First-principles data

harmonic transition-state theory on rev-vdW-DF2 gives the reaction Hf(N(CH3)2)3(Cp)* + H* → Hf(N(CH3)2)2(Cp)* + HN(CH3)2* on Hf/N-terminated HfN(100) (remark: this method missed its lab check on barriers; a lower path, on which other bonds change too, may exist; only an estimate, as no saddle converged) a common logarithm of the rate constant of the forward reaction in s⁻¹ per site, at 200 °C and unit coverages of -15.6, a common logarithm of the rate constant of the forward reaction in s⁻¹ per site, at 300 °C and unit coverages of -10.3, a common logarithm of the rate constant of the forward reaction in s⁻¹ per site, at 400 °C and unit coverages of -6.5 and a log10 of the backward rate constant in site⁻¹ s⁻¹ at 300 °C and unit coverages of -14.6. harmonic transition-state theory on RPBE//rev-vdW-DF2 gives the reaction Rh(cyclo[CCHCHCHCH])(C2H4)2* → Rh(C2H4)2* + cyclo[CCHCHCHCH]* on Si-terminated MnP-type RhSi(011) (axes b < a < c) (remark: an adsorbate's ring lies on the surface, and has nearly left its metal; the saddle has no imaginary mode on a rigid slab; the barrier may be too low, as DFT didn't follow the whole path) a log10 of the forward rate coefficient in s⁻¹ at 200 °C of 2.9, a log10 of the forward rate coefficient in s⁻¹ at 300 °C of 4.5 and a log10 of the forward rate coefficient in s⁻¹ at 400 °C of 5.7. harmonic transition-state theory on rev-vdW-DF2 gives cyclo[C(CH2)CCHCHCH]* + * → cyclo[C(CH2)CCCHCH]* + H* on Al-terminated ZrAl3(110) in the D0_23 structure (remark: this method missed its lab check on barriers) a log10 of the forward rate coefficient in s⁻¹ at 200 °C of 1.9, a log10 of the forward rate coefficient in s⁻¹ at 300 °C of 3.8, a log10 of the forward rate coefficient in s⁻¹ at 400 °C of 5.2 and a log10 of the backward rate constant in site⁻¹ s⁻¹ at 300 °C and unit coverages of 0.9. harmonic transition-state theory on optB88-vdW//rev-vdW-DF2 predicts that the ligand-dissociation step Ru(cyclo[CCHCHCHCH])(C2H5)(CO)2* ⟶ Ru(C2H5)(CO)2* + cyclo[CCHCHCHCH]* at the Ru(10-11) surface (remark: the same calculation in rev-vdW-DF2 missed its lab check on barriers; a ligand is bound by another atom than usual; an adsorbate's ring lies on the surface, and has nearly left its metal) has a log10 of the forward rate coefficient in s⁻¹ at 200 °C of 5.5, a log10 of the forward rate coefficient in s⁻¹ at 300 °C of 7.1 and a log10 of the forward rate coefficient in s⁻¹ at 400 °C of 8.2. harmonic transition-state theory on RPBE//rev-vdW-DF2 predicts that the decomposition of surface-bound RhCl(CO)2 to surface-bound Rh(CO)2 and Cl on Rh(211) with 7.5 coadsorbed CO per nm² (slab area 1.07 × 10⁻¹⁴ cm² per cell) (remark: may be too fast, as any rise to the separated fragments isn't counted) has a log10 of the forward rate coefficient in s⁻¹ at 200 °C of 3.9, a log10 of the forward rate coefficient in s⁻¹ at 300 °C of 5.5 and a log10 of the forward rate coefficient in s⁻¹ at 400 °C of 6.6. harmonic transition-state theory on optB88-vdW//rev-vdW-DF2 predicts that cyclo[CH2CH2CH2CH2CHCH]* + * → cyclo[CH2CH2CH2CHCHCH]* + H* on Mo/Si-terminated MoSi2(110) of the tetragonal polymorph (remark: the same calculation in rev-vdW-DF2 missed its lab check on barriers) has a log10 of the forward rate coefficient in s⁻¹ at 200 °C of 5.5, a log10 of the forward rate coefficient in s⁻¹ at 300 °C of 6.8, a log10 of the forward rate coefficient in s⁻¹ at 400 °C of 7.8, a log10 of the backward rate constant in site⁻¹ s⁻¹ at 300 °C and unit coverages of 8.3 and a log10 of the reaction probability per gas-surface collision at 300 °C of -0.4. harmonic transition-state theory on RPBE//rev-vdW-DF2 gives the reaction Ni(CH3CH(CH3)NC(CH3)NC(CH3)CH3)(iPr-amd)* → Ni(iPr-amd)* + CH3CH(CH3)NC(CH3)NC(CH3)CH3* on Al-terminated Ni2Al3(10-11) (iPr-amd: N,N'-diisopropylacetamidinate) (remark: the saddle has no imaginary mode on a rigid slab) a log10 of the forward rate coefficient in s⁻¹ at 200 °C of 7.4, a log10 of the forward rate coefficient in s⁻¹ at 300 °C of 8.3, a log10 of the forward rate coefficient in s⁻¹ at 400 °C of 9.0 and a log10 of the backward rate constant in site⁻¹ s⁻¹ at 300 °C and unit coverages of -7.6. harmonic transition-state theory on optB88-vdW//rev-vdW-DF2 gives the reaction Ir(EtCp)(chd)* → Ir(cyclo[C(CHCH3)CHCHCHCH])(chd)* + H* on Ir(211) (chd: 1,3-cyclohexadiene) (remark: the same calculation in rev-vdW-DF2 missed its lab check on barriers; an adsorbate's ring lies on the surface, and has nearly left its metal; the saddle is mainly another motion than the bond's breaking) a log10 of the forward rate coefficient in s⁻¹ at 200 °C of 8.7, a log10 of the forward rate coefficient in s⁻¹ at 300 °C of 9.3, a log10 of the forward rate coefficient in s⁻¹ at 400 °C of 9.8 and a log10 of the backward rate constant in site⁻¹ s⁻¹ at 300 °C and unit coverages of -2.5. harmonic transition-state theory on rev-vdW-DF2 predicts that the surface reaction Mo(C6H6)(CO)3(ads) → Mo(C6H6)(CO)2(ads) + CO(ads) on Mo(110) at an initial CO coverage of 9.1 nm⁻² (slab area 1.75 × 10⁻¹⁴ cm² per cell) (remark: this method missed its lab check on clean surfaces' barriers; the barrier may be too high, as the path starts above the reactants' lowest state; may be too fast, as any rise to the separated fragments isn't counted) has a log10 of the forward rate coefficient in s⁻¹ at 200 °C of -4.8, a log10 of the forward rate coefficient in s⁻¹ at 300 °C of -1.5 and a log10 of the forward rate coefficient in s⁻¹ at 400 °C of 0.8. harmonic transition-state theory on r²SCAN+rVV10//rev-vdW-DF2 gives the surface reaction Mo(NH2)(PF3)2(ads) → Mo(NH)(PF3)2(ads) + H(ads) on the Mo/N-terminated (001) plane of β-Mo2N (remark: the same calculation in rev-vdW-DF2 missed its lab check on barriers) a log10 of the forward rate coefficient in s⁻¹ at 200 °C of 1.7, a log10 of the forward rate coefficient in s⁻¹ at 300 °C of 3.9, a log10 of the forward rate coefficient in s⁻¹ at 400 °C of 5.4 and a log10 of the backward rate constant in site⁻¹ s⁻¹ at 300 °C and unit coverages of 2.7. harmonic transition-state theory on optB88-vdW//rev-vdW-DF2 predicts that the reaction Si3H8* → SiH3SiH2* + SiH3* on Si-terminated PtSi(011) (axes b < a < c) precovered with 3.8 CH2CHCH2 per nm² (slab area 1.58 × 10⁻¹⁴ cm² per cell) (remark: the same calculation in rev-vdW-DF2 missed its lab check on clean surfaces' barriers; the layer rearranges into a higher form than its reference, and a lower one may exist; a lower path, on which other bonds change too, may exist) has a log10 of the forward rate coefficient in s⁻¹ at 200 °C of -11.2, a log10 of the forward rate coefficient in s⁻¹ at 300 °C of -7.2, a log10 of the forward rate coefficient in s⁻¹ at 400 °C of -4.4, a log10 of the backward rate constant in site⁻¹ s⁻¹ at 300 °C and unit coverages of -15.0 and a log10 γ (reaction probability per gas-phase collision with the surface, no blocking by the layer, 300 °C) of -18.5. harmonic transition-state theory on RPBE//rev-vdW-DF2 predicts that the dissociation of adsorbed SiFN(CH3)2 into adsorbed SiN(CH3)2 and F on the Co/Si-terminated CoSi2(110) surface (remark: the surface itself rearranges) has a log10 of the forward rate coefficient in s⁻¹ at 200 °C of 12.4, a log10 of the forward rate coefficient in s⁻¹ at 300 °C of 12.8 and a log10 of the forward rate coefficient in s⁻¹ at 400 °C of 13.1. harmonic transition-state theory on optB88-vdW//rev-vdW-DF2 gives the reaction SiH2I2* → SiH2I* + I* on Co/Si-terminated CoSi(100) precovered with 2.6 acac per nm² (1.56 nm² cell, acac: acetylacetonate) (remark: the same calculation in rev-vdW-DF2 missed its lab check on clean surfaces' barriers; it may split as it lands) a log10 of the forward rate coefficient in s⁻¹ at 200 °C of 10.6, a log10 of the forward rate coefficient in s⁻¹ at 300 °C of 11.0 and a log10 of the forward rate coefficient in s⁻¹ at 400 °C of 11.2. harmonic transition-state theory on rev-vdW-DF2 predicts that the reaction Ni(iPr-amd)2* → Ni(iPr-amd)* + iPr-amd* on Al/Ni-terminated NiAl(110) (iPr-amd: N,N'-diisopropylacetamidinate) (remark: this method missed its lab check on barriers) has a log10 of the forward rate coefficient in s⁻¹ at 200 °C of 10.8, a log10 of the forward rate coefficient in s⁻¹ at 300 °C of 11.2, a log10 of the forward rate coefficient in s⁻¹ at 400 °C of 11.4 and a log10 of the backward rate constant in site⁻¹ s⁻¹ at 300 °C and unit coverages of -2.5. harmonic transition-state theory on RPBE//rev-vdW-DF2 gives loss of one F atom from adsorbed SiFN(CH3)2 to the surface, forming SiN(CH3)2* and F*, on Si-terminated Mo5Si3(110) a log10 of the forward rate coefficient in s⁻¹ at 200 °C of 5.7, a log10 of the forward rate coefficient in s⁻¹ at 300 °C of 6.9, a log10 of the forward rate coefficient in s⁻¹ at 400 °C of 7.8 and a log10 of the backward rate constant in site⁻¹ s⁻¹ at 300 °C and unit coverages of 7.9. harmonic transition-state theory on r²SCAN+rVV10//rev-vdW-DF2 gives the dissociation step RuCl2(CO)3(a) → RuCl2(CO)2(a) + CO(a) on the Al-terminated RuAl(100) slab with extra Al preadsorbed at an areal density of 14.9 nm⁻² (slab area 1.07 × 10⁻¹⁴ cm² per cell) (remark: the same calculation in rev-vdW-DF2 missed its lab check on clean surfaces' barriers; it may split as it lands; the layer is metastable; only an estimate, as no saddle converged; may be too fast, as any rise to the separated fragments isn't counted; further bonds break past the saddle) a log10 of the forward rate coefficient in s⁻¹ at 200 °C of 2.2, a log10 of the forward rate coefficient in s⁻¹ at 300 °C of 4.1 and a log10 of the forward rate coefficient in s⁻¹ at 400 °C of 5.4. harmonic transition-state theory on r²SCAN+rVV10//rev-vdW-DF2 gives dissociation of H from adsorbed SiH2OC(CH3)(CHC(CH3)(O)), leaving SiHOC(CH3)(CHC(CH3)(O))* with H* also adsorbed, at Co(0001) (remark: the same calculation in rev-vdW-DF2 missed its lab check on barriers; the barrier may be far too high, as the path may not begin at the reactant's lowest pose) a log10 of the forward rate coefficient in s⁻¹ at 400 °C of 10.1 and a log10 of the backward rate constant in site⁻¹ s⁻¹ at 300 °C and unit coverages of 8.0. harmonic transition-state theory on rev-vdW-DF2 predicts that the reaction step from WCl6* and AlH3* to WCl5* and AlH3Cl* on the W(110) facet (remark: this method missed its lab check on barriers; close to its periodic image, so may depend on the cell's size; the path may rise further; only an estimate, as no saddle converged; further bonds break past the saddle) has a common logarithm of the rate constant of the forward reaction in s⁻¹ per site, at 200 °C and unit coverages of 6.8, a common logarithm of the rate constant of the forward reaction in s⁻¹ per site, at 300 °C and unit coverages of 7.5, a common logarithm of the rate constant of the forward reaction in s⁻¹ per site, at 400 °C and unit coverages of 8.1 and a log10 of the backward rate constant in site⁻¹ s⁻¹ at 300 °C and unit coverages of -25.9. harmonic transition-state theory on optB88-vdW//rev-vdW-DF2 predicts that the reaction H2* → 2 H* on Si-terminated C54-TiSi2(111) precovered with 17.6 H per nm² (1.36 nm² cell) (remark: the same calculation in rev-vdW-DF2 missed its lab check on clean surfaces' barriers; the surface itself rearranges; the layer has a lower arrangement that the search missed; the barrier may be too high, as the path starts above the reactants' lowest state; the layer rearranges into a higher form than its reference, and a lower one may exist; the search may have missed a lower arrangement of the layer; may include a further rebuilding of the surface; DFT didn't follow the whole path) has a log10 of the forward rate coefficient in s⁻¹ at 200 °C of 4.8, a log10 of the forward rate coefficient in s⁻¹ at 300 °C of 5.9, a log10 of the forward rate coefficient in s⁻¹ at 400 °C of 6.7 and a log10 of the backward rate constant in site⁻¹ s⁻¹ at 300 °C and unit coverages of 6.8. harmonic transition-state theory on r²SCAN+rVV10//rev-vdW-DF2 gives the reaction Ru(CO)4* → Ru(CO)3* + CO* on Ru/Si-terminated CsCl-type RuSi(110) precovered with 10.3 H per nm² (slab area 0.97 × 10⁻¹⁴ cm² per cell) (remark: the same calculation in rev-vdW-DF2 missed its lab check on clean surfaces' barriers; the layer rearranges into a higher form than its reference, and a lower one may exist; it may split as it lands; only an estimate, as no saddle converged; may be too fast, as any rise to the separated fragments isn't counted) a log10 of the forward rate coefficient in s⁻¹ at 200 °C of 10.4, a log10 of the forward rate coefficient in s⁻¹ at 300 °C of 10.7 and a log10 of the forward rate coefficient in s⁻¹ at 400 °C of 11.0. harmonic transition-state theory on r²SCAN+rVV10//rev-vdW-DF2 predicts that Ta(CH3)3Cl2(ads) → Ta(CH3)2Cl2(ads) + CH3(ads) on the Al-terminated (110) surface of Al3Ta at a CH3 precoverage of 7.2 nm⁻² (slab area 1.4 × 10⁻¹⁴ cm² per cell) (remark: the same calculation in rev-vdW-DF2 missed its lab check on clean surfaces' barriers; the layer has a lower arrangement that the search missed; the barrier may be too high, as the path starts above the reactants' lowest state; the layer rearranges into a higher form than its reference, and a lower one may exist; a lower path may have been missed; only an estimate, as no saddle converged; may be too fast, as any rise to the separated fragments isn't counted; DFT didn't follow the whole path) has a log10 of the forward rate coefficient in s⁻¹ at 200 °C of -2.7, a log10 of the forward rate coefficient in s⁻¹ at 300 °C of 0.0, a log10 of the forward rate coefficient in s⁻¹ at 400 °C of 1.9 and a log10 γ (reaction probability per gas-phase collision with the surface, no blocking by the layer, 300 °C) of -13.7. harmonic transition-state theory on r²SCAN+rVV10//rev-vdW-DF2 gives SiF2I(ads) → SiFI(ads) + F(ads) on HfSi(210) (Si termination, b < c < a setting) (remark: the same calculation in rev-vdW-DF2 missed its lab check on barriers) a log10 of the forward rate coefficient in s⁻¹ at 200 °C of 8.3, a log10 of the forward rate coefficient in s⁻¹ at 300 °C of 9.1, a log10 of the forward rate coefficient in s⁻¹ at 400 °C of 9.7 and a log10 of the backward rate constant in site⁻¹ s⁻¹ at 300 °C and unit coverages of 9.4. harmonic transition-state theory on RPBE//rev-vdW-DF2 gives the reaction Si2Cl6* → 2 SiCl3* on Si-terminated TaSi2(10-12) precovered with 6.5 Br per nm² (1.53 nm² cell) (remark: the surface itself rearranges; the layer rearranges into a higher form than its reference, and a lower one may exist; may be too fast, as any rise to the separated fragments isn't counted; further bonds break past the saddle; the reactant is unbound in this method, so this means little) a log10 of the forward rate coefficient in s⁻¹ at 200 °C of -36.5, a log10 of the forward rate coefficient in s⁻¹ at 300 °C of -27.9 and a log10 of the forward rate coefficient in s⁻¹ at 400 °C of -21.8. harmonic transition-state theory on optB88-vdW//rev-vdW-DF2 gives the reaction SiBr3N(CH3)2* → N(CH3)2* + SiBr3* on Si-terminated ZrSi2(021) (axes c < a < b) (remark: the same calculation in rev-vdW-DF2 missed its lab check on barriers; only an estimate, as no saddle converged) a log10 of the forward rate coefficient in s⁻¹ at 200 °C of 1.3, a log10 of the forward rate coefficient in s⁻¹ at 300 °C of 3.3, a log10 of the forward rate coefficient in s⁻¹ at 400 °C of 4.7, a log10 of the backward rate constant in site⁻¹ s⁻¹ at 300 °C and unit coverages of -7.7 and a log10 of the reaction probability per gas-surface collision at 300 °C of -7.4. harmonic transition-state theory on r²SCAN+rVV10//rev-vdW-DF2 predicts that the reaction Ni(tmeda)Cl2* → NiCl2* + tmeda* on Ni/Si-terminated NiSi(010) (axes b < a < c) (tmeda: tetramethylethylenediamine) (remark: the same calculation in rev-vdW-DF2 missed its lab check on barriers; the surface itself rearranges; may be bound too weakly, as this method favours another spin; it probably has a faster way to split; further bonds break past the saddle) has a log10 of the forward rate coefficient in s⁻¹ at 200 °C of 3.6, a log10 of the forward rate coefficient in s⁻¹ at 300 °C of 5.6, a log10 of the forward rate coefficient in s⁻¹ at 400 °C of 7.0, a log10 of the backward rate constant in site⁻¹ s⁻¹ at 300 °C and unit coverages of 0.8 and a log10 of the reaction probability per gas-surface collision at 300 °C of 0.0. harmonic transition-state theory on RPBE//rev-vdW-DF2 predicts that CHNH* → CNH* + H* on Al/Cu-terminated θ-CuAl2(101) has a log10 of the forward rate coefficient in s⁻¹ at 200 °C of -3.6, a log10 of the forward rate coefficient in s⁻¹ at 300 °C of -0.7, a log10 of the forward rate coefficient in s⁻¹ at 400 °C of 1.4 and a log10 of the backward rate constant in site⁻¹ s⁻¹ at 300 °C and unit coverages of 4.4. harmonic transition-state theory on optB88-vdW//rev-vdW-DF2 predicts that the surface step NH3* + I* → NH2* + HI* on the Al/Cu-terminated (001) surface of η2-CuAl, indexed with b < c < a (remark: the same calculation in rev-vdW-DF2 missed its lab check on barriers; a lower minimum lies just before the saddle) has a common logarithm of the rate constant of the forward reaction in s⁻¹ per site, at 200 °C and unit coverages of -4.9, a common logarithm of the rate constant of the forward reaction in s⁻¹ per site, at 300 °C and unit coverages of -1.6 and a common logarithm of the rate constant of the forward reaction in s⁻¹ per site, at 400 °C and unit coverages of 0.8. harmonic transition-state theory on optB88-vdW//rev-vdW-DF2 gives the surface reaction Ti(NH2)(HI)I2_ads → Ti(NH2)I2_ads + HI_ads at the N/Ti-terminated (100) surface of TiN (remark: the same calculation in rev-vdW-DF2 missed its lab check on barriers; a bond is so stretched that an adsorbate may be little more than its pieces; no saddle was found on the path) a log10 of the forward rate coefficient in s⁻¹ at 200 °C of 12.0, a log10 of the forward rate coefficient in s⁻¹ at 300 °C of 12.3 and a log10 of the forward rate coefficient in s⁻¹ at 400 °C of 12.5. harmonic transition-state theory on rev-vdW-DF2 predicts that the step AlI* → Al* + I* on the Al/Co-terminated CoAl(110) surface with an O precoverage of 6.6 nm⁻² (slab area 0.91 × 10⁻¹⁴ cm² per cell) (remark: this method missed its lab check on clean surfaces' barriers) has a log10 of the forward rate coefficient in s⁻¹ at 200 °C of 4.1, a log10 of the forward rate coefficient in s⁻¹ at 300 °C of 5.5, a log10 of the forward rate coefficient in s⁻¹ at 400 °C of 6.6 and a log10 of the backward rate constant in site⁻¹ s⁻¹ at 300 °C and unit coverages of 8.0. harmonic transition-state theory on rev-vdW-DF2 predicts that the reaction Si3H8* → SiH3SiHSiH3* + H* on Si/Ti-terminated Ti5Si3(0001) (remark: this method missed its lab check on barriers; the program warned about an electronic state; it probably has a faster way to split) has a log10 of the forward rate coefficient in s⁻¹ at 200 °C of 10.4, a log10 of the forward rate coefficient in s⁻¹ at 300 °C of 10.9, a log10 of the forward rate coefficient in s⁻¹ at 400 °C of 11.2, a log10 of the backward rate constant in site⁻¹ s⁻¹ at 300 °C and unit coverages of -2.7 and a log10 of the reaction probability per gas-surface collision at 300 °C of 0.0.